Calculated properties

[r²SCAN+D3(BJ)] Sr2SI2 in No. 166: ΔHf = -2.3 eV per atom